Computed values

formula & space group & functional & volume [Å^3/atom] \\
\hline
lithium aluminum disulfide & R3m, No. 160 & HSE06 & 17 \\
Zr$_4$Ir$_4$FeCoNi$_2$Al$_4$ & I$\bar{4}$2m, No. 121 & PET-OMat-S (machine-learned potential) & 15 \\
La$_2$Sc$_3$ & R$\bar{3}$m, No. 166 & PET-OMat-S (machine-learned potential) & 29 \\
PdMnNi$_3$ & Imm2, No. 44 & PET-OMat-S (machine-learned potential) & 12 \\
high-temperature barium metagermanate & - & r²SCAN & 17 \\
Ba$_2$Zn$_2$PBiO & P1, No. 1 & r²SCAN & 24 \\
Y$_2$Cu$_3$Ga$_2$ & C2/m, No. 12 & r²SCAN & 18 \\
Mo2WPt6Cu2Ni & Amm2 & r²SCAN & 14 \\
Ta$_8$Pt & I4/mmm, No. 139 & EAM (force field) & 18 \\
ScTiO & P4/nmm & r²SCAN & 13 \\
fergusonite dysprosium orthoniobate & - & MACE-MPA-0 (machine-learned potential) & 13 \\
Ca$_3$Ni$_2$Ga$_3$ & C2/m, No. 12 & r²SCAN & 21 \\
CdHgZn$_2$Te$_2$Se$_2$ & Pm, No. 6 & Stillinger-Weber (force field) & 28 \\
MnFePd4Al8 & P2/m & r²SCAN & 15 \\
Mo$_3$Al$_8$ & C2/m, No. 12 & r²SCAN+SOC & 15 \\
CrRu$_2$Pt$_3$ & Amm2, No. 38 & r²SCAN & 14 \\
Pd$_8$Sn$_3$ & C2/m, No. 12 & HSE06 & 16 \\
Ta$_6$Mo$_3$W$_2$Co & Immm, No. 71 & r²SCAN & 16 \\
Heusler ScPd$_2$Al & Fm$\bar{3}$m, No. 225 & r²SCAN & 16 \\
calcium nitride fluoride & Fd$\bar{3}$m, No. 227 & PET-MAD-S 1.6 (machine-learned potential) & 15 \\
NiAgAl$_2$ & Fm$\bar{3}$m, No. 225 & r²SCAN+rVV10 & 14 \\
ScSe$_2$ & C2/m, No. 12 & HSE06 & 24 \\
ZrPd$_8$ & Immm, No. 71 & SOGGA & 15 \\
Sc4PtNi2Au & R-3m & PBEsol & 17 \\